Q: What does r2SCAN ΔSCF give for an In atom (with a share of the trapped electrons; neighbours O at 2.07, 2.20, 2.33 and 2.39 Å; nearest metal In at 2.76 Å; 3.21 Å from the defect) at interstitial H (charge -1; as a hydroxyl; nearest metals In at 2.5 Å, In at 2.5 Å, In at 2.8 Å, Zn at 2.8 Å and In at 3.0 Å) in amorphous InGaZnO4 generated with a cooling rate of 270 K/ps (remark: not checked against measurements; a learned potential made the glass; metals trap two of the electrons, and in HSE06 such forms are almost never as stable as charge +1; without the cell's charged background, about 0.2 eV higher per unit of positive charge)?
A: The ΔBE(In 3d) relative to the In mean in the defect-free film is -0.32 eV.

Q: What does rev-vdW-DF2 give for the CH3CH2CH2C/Ni(111) adsorption system (remark: this method missed its lab check)?
A: The ΔEf [CH4(g)/H2(g) reference] is 2.34 eV.

Q: What does hybrid DFT (HSE06) give for Ge substitutional at the S site of freestanding single-layer 1T-HfS2 (remark: a further charge may be stable; a charge is only barely stable)?
A: The stable charge state at midgap Fermi level is 2 e, the highest stable charge state is 2 e and the lowest stable charge state is -1 e.

Task: estimate the r2SCAN on HSE06 geometries result for the point defect Cr_Hf in baddeleyite-type HfO2 (charge -2, spin 2, about C1 symmetry, nucleus: O with 3 Hf at 2.05 to 2.17 Å, 2.76 Å from the atom with the most spin).
Answer: ¹⁷O nuclear quadrupole coupling e²Qq/h 0.74 MHz and Voronoi spin population of the atom 0.027 electrons

Q: What does HSE06 on r2SCAN geometries give for a Ga atom (neighbours O at 1.82, 1.88 and 1.94 Å; nearest metal Ga at 2.98 Å; 1.71 Å from the defect) with the most spin in its sphere at an O vacancy holding one H (charge 0; as H on metal; the missing O was bonded to 3 Ga; nearest metals Ga at 1.7 Å, Ga at 1.7 Å, Ga at 2.0 Å, Ga at 3.3 Å and Zn at 3.4 Å) in amorphous Ga-Zn oxide (Ga:Zn = 2:1) (remark: a learned potential made the glass; this form is never the stable one in HSE06)?
A: The s contribution to the local spin moment in the PAW sphere is 0.159 electrons, the np↑ − np↓ within the atomic PAW sphere is 0.121 electrons and the d-orbital spin population in the atom's PAW sphere is 0.005 electrons.

Task: estimate the DFT (r2SCAN) result for the point defect Sb_Al in zinc-blende AlP (F-43m, No. 216) (charge state +2).
Answer: antimony–phosphorus distance for the 4 closest phosphorus neighbors 2.51 angstrom and force constant k of the Sb–P stretch (4 nearest P atoms) 7.0 eV/Å²

Task: estimate the rev-vdW-DF2//r2SCAN+rVV10 result for the reaction O-H* + O-Ti(NMe2)3* → (O)2Ti(NMe2)2* + HNMe2 (later ligand exchange; following O-H* + Ti(NMe2)4 → O-Ti(NMe2)3* + HNMe2; the grafted Ti is bonded to one O of the surface) on hydroxylated anatase TiO2(001) (4.7 terminal OH nm⁻²) (A = 1.28 nm² per surface cell) (remark: not checked against measurements; may be largely strain).
Answer: reaction energy to the separated products -0.09 eV, reaction energy, final state = products on the surface before desorption -0.34 eV and E_des of the gaseous product 0.25 eV

Task: estimate the ωB97M-V//ωB97X-D3(BJ) result for the gas-phase ligand exchange Cu(dmap)2 + AlH3 → CuH(dmap) + AlH2(dmap) (dmap: 1-dimethylamino-2-propoxide) (remark: not checked against measurements).
Answer: enthalpy of reaction at 298 K -92.5 kJ mol⁻¹, reaction free energy ΔG at 100 °C and 1 bar -108.2 kJ mol⁻¹, reaction free energy ΔG at 200 °C and 1 bar -113.0 kJ mol⁻¹, reaction free energy ΔG at 300 °C and 1 bar -117.9 kJ mol⁻¹ and reaction free energy ΔG at 400 °C and 1 bar -122.8 kJ mol⁻¹

Q: What does LAK on r2SCAN geometries give for an O atom (bonded to 3 Ga at 1.81 to 1.96 Å) in non-crystalline Ga-Zn oxide of metal composition Ga:Zn = 5:1 (sample 1, generated by quenching, no defect introduced) (remark: such values missed their lab check; a learned potential made the glass; the sign means little, as η is near 1)?
A: The nuclear quadrupole coupling constant C_Q of ¹⁷O is 4.90 MHz.

Q: What does TASK on r2SCAN geometries give for heavily zirconium-doped ZnO (P63mc, 2.78% of the zinc replaced, 1.2×10²¹ dopant atoms/cm³) (neutral dopants in a periodic supercell, undoped r2SCAN lattice parameters, without SOC) (remark: not checked against measurements)?
A: The doping-induced valence band edge shift (aligned at the host cores) is 0.008 eV, the unfolded weight at the valence band edge Ev is 82 %, the zirconium character of the valence band edge is 0.1 %, the change in CBM energy due to doping, with the host atom cores as reference is -0.111 eV, the CBM spectral weight is 97 % and the Zr contribution to the conduction band minimum is 1.0 %.

Q: What does ωB97X-D3(BJ) give for the gas-phase reaction MoO2Br2 + SiF(OH)(OSiH3)2 → MoO(OSiF(OSiH3)2)(OH)Br2 (second reactant: a molecular model of a silanol beside a fluoride; surface modeled: silica)?
A: The ΔSr(T = 298 K, P = 1 bar) is -221.9 J/(mol K) and the ZPE contribution to the enthalpy of reaction is 7.1 kJ mol⁻¹.

Task: estimate the ωB97M-V/SMD//B3LYP-D4 result for the breaking of the Ti-O bond by aqueous F⁻ in titanium silicate modeled as the cluster Ti(OH)3-OSi(OH)3 (3 extra explicit H2O, [etchant] = 1 M, incoming ligand coordinates to the metal first) (remark: this method missed its lab check; the change with temperature is unreliable; the metal has fewer neighbors than in many solids, so may react far more easily than its film; the metal may hold too few waters; ωB97M-V's barriers on metals are below measured ones; forms with a further bridge, which can be much lower, were left out).
Answer: free energy of activation ΔG_act (80 °C, max. rise from reactants or any prior minimum) 47.6 kJ mol⁻¹ and decadic logarithm of the Eyring–Polanyi rate per bond in s⁻¹ at 80 °C with etchant at 1 mol dm⁻³ 5.8

Task: estimate the harmonic transition-state theory on optB88-vdW//rev-vdW-DF2 result for N2* → 2 N* on Ru(0001) (remark: the same calculation in rev-vdW-DF2 missed its lab check on barriers).
Answer: log10 of the forward rate constant in s⁻¹ at 200 °C -3.5, log10 of the forward rate constant in s⁻¹ at 300 °C -0.8, log10 of the forward rate constant in s⁻¹ at 400 °C 1.1, common logarithm of the rate constant of the back reaction in s⁻¹ per site, at 300 °C and unit coverages -13.3 and log10 of the reactive sticking coefficient at 300 °C -10.1

Q: What does rev-vdW-DF2 give for the reaction Ni(CH2CHCH2)2* + H* → Ni(CH2CHCH2)* + CH3CHCH2* on Si-terminated NiSi2(111) (remark: the saddle is only one stage's, and another may be higher; DFT didn't follow the whole path)?
A: The d(Ni–C) at the transition state for the bond being cleaved is 2.75 angstrom, the carbon-hydrogen distance in the activated complex (bond being formed) is 1.10 angstrom, the imaginary frequency of the transition state (magnitude, rigid slab) is 139 1/cm, the transition-state net Bader charge of the adsorbate is -0.95 e and the zero-point vibrational energy correction to the forward reaction barrier is 0.05 eV.

Q: What does r2SCAN+rVV10 give for planar-constrained hexagonal h-Al0.75Sc0.25N with 16.7% of the cations replaced by Y (-1% biaxial strain relative to the wurtzite phase's (0001) plane, one Al28Sc12Y8N48 SQS cell) (remark: not checked against measurements)?
A: The relative energy (wurtzite film = 0) is 294.9 meV per formula unit.

Q: What does r2SCAN on r2SCAN+rVV10 geometries give for reacted HBr (split into Br (with no bond to the surface) and H (on O)) on amorphous Al2O3 with 7.2 OH per nm² (coverage 0.90 per nm²) (remark: one small patch, and a learned potential made the glass; the surface is metastable, as it has a lower form; other products may be lower)?
A: The change in vacuum level on adsorption (after minus before) is 0.04 eV.